Simulation summary

Formula, Space group, Theory, Result
BrClN2, "C2/c, No. 15", r2SCAN + SOC, r2SCAN-calculated gap including spin-orbit effects 2.26 eV
CLa2Se, "R-3m, No. 166", r2SCAN, absorption cross section per unit volume of a small sphere in water from 400 to 700 nm 9.0 μm²/μm³; absorption cross section per unit volume of a small sphere in water from 700 to 1350 nm 5.2 μm²/μm³